Calculations on C5H5BrCuN3O2 [P21/c] with r2SCAN+rVV10 shifted to the HSE06 gap yield a real part of the refractive index at 589 nm with the electric field 29° off the a axis of 1.74, a principal index of refraction at λ = 589 nm with vibration direction 30° from c of 2.21 and a RI at 589 nm (along b) of 2.30. With r2SCAN meta-GGA, we obtain for Zn3BeSe4 [I-42m] an in-plane (ab) electron effective mass of 0.17 m₀ and an electron m* (∥ c) of 0.18 m₀. Calculations on ZnMnO3 [Pnma] with r2SCAN+U shifted to the HSE06 gap yield a refractive index along the a axis at 589 nm of 2.31, a RI at 589 nm (along b) of 2.47 and a refractive index for 589 nm light polarised parallel to the c-axis of 2.52. With r2SCAN meta-GGA, we obtain for ReGa3 [P4_2/mnm] a Re-5d N(EF) per eV per Re atom of 0.94, a Ga-4s N(EF) per eV per Ga atom of 0.036 and a Ga-4p N(EF) per eV per Ga atom of 0.34. With r2SCAN meta-GGA, we obtain for CaNi4Ga4 [P42/nmc] a Drude plasma energy ħΩ_p of 4.18 eV, a square root of the mean-square Fermi velocity of 4.01 ×10⁵ m/s, an electrical resistivity times electron MFP of 12.5 ×10⁻¹⁶ Ω m², a minimum plasma frequency of 3.98 eV, a largest intraband plasma frequency of 4.57 eV and a ρ × λ (best axis) of 12.3 ×10⁻¹⁶ Ω m². With r2SCAN meta-GGA, we obtain for NiPd2Pt2 [R-3m] a minimum nickel–platinum bond distance d_min of 2.60 Å and a distance between nearest palladium atoms of 2.74 Å. Calculations on Li3Sc2HfS6 [C2/m] with r2SCAN meta-GGA yield an interband contribution to ε2 at 0.5 eV of 0.57, an interband contribution to ε2 at 0.75 eV of 0.10, an interband contribution to ε2 at 1 eV of 0.03, an interband contribution to ε2 at 1.25 eV of 0.02, an interband contribution to ε2 at 1.5 eV of 0.04 and an interband contribution to ε2 at 2 eV of 0.09. Calculations on Sc5Pd4Al [P4/mmm] with r2SCAN meta-GGA yield an electric field gradient Vzz at Al of -0.82 ×10²¹ V/m², an Al quadrupolar asymmetry parameter ηQ of 0.00, an unsigned quadrupole coupling constant (QCC) of Al of 2.89 MHz and a highest zero-field quadrupole resonance frequency of the Al nuclei of 0.868 MHz. With r2SCAN meta-GGA, we obtain for Ba2La2O5 [Pnma] an elastic shear modulus of 26.1 GPa, an E-modulus of 69.2 GPa, a Poisson's ratio ν of 0.33, a density of 5.63 g/cm3, a hydrostatic bulk modulus of 66.2 GPa and a Ranganathan–Ostoja-Starzewski anisotropy index of 0.15. When MnF4 (phase not stated) is measured, the formation enthalpy is -1108 kJ/mol (298 K). With r2SCAN+U+rVV10, we obtain for manganese tetrafluoride [P4_2/mnm] a heat of formation of -2.40 eV/atom. With r2SCAN meta-GGA, we obtain for Hf2VFe3 [R-3m] a μ_Hf of -0.34 μ_B, a μ_V of -1.18 μ_B and a μ_Fe of 2.30 μ_B. With r2SCAN meta-GGA, we obtain for Y3Pd5 [P-62m] a volume-normalized absorption cross section of a small nanosphere in water (400–700 nm) of 16 μm²/μm³ and a volume-normalized absorption cross section of a small nanosphere in water (700–1350 nm) of 7.2 μm²/μm³.